Q: What does r²SCAN give for an O atom (bonded to 2 In and 2 Ga at 1.92 to 2.40 Å) in amorphous In-Ga mixed oxide with a molar In-to-Ga ratio of 1:2 (pristine structure from quench run 2) (remark: such values missed their lab check; a learned potential made the glass)?
A: The ¹⁷O quadrupole coupling constant (C_Q) is 1.78 MHz and the quadrupolar asymmetry parameter η_Q is 0.48.